monoclinic HfO2 (P21/c), Lu on Hf's site next to Ta on Hf's site, charge +1, spin 1/2, about C1 symmetry, nucleus: O with 1 Ta at 1.91 Å, 1 Hf at 2.19 Å and 1 Lu at 2.20 Å, 2.85 Å from the atom with the most spin
functional: PBEsol on HSE06 geometries
isotropic hyperfine parameter a for ¹⁷O: -4.07 MHz
anisotropic part b of the ¹⁷O hyperfine interaction (A∥ = a_iso + 2b): -6.46 MHz
CQ(¹⁷O): 0.68 MHz
atomic spin population (Voronoi partitioning): 0.040 electrons